Simulation summary

MgAl2O4 spinel (space group Fd-3m), Ce on Al's site by DD-RSH-CAM -> Ce–O nearest-neighbour bond length for charge -2 2.33 Å, displacement of Ce from the lattice site in charge state -2 0.19 Å